Task: estimate the r2SCAN+rVV10 result for SiCl4 adsorbed on chlorinated m-HfO2(-111) (2.3 nm⁻² terminal Cl, 6.9 nm⁻² bridging Cl) (adsorbed as the whole molecule, 0.76 per square nanometre).
Answer: minimum nonbonded Cl(ads)···Cl(surf) distance 3.48 Å and maximum change in Si–Cl bond length upon adsorption 0.005 Å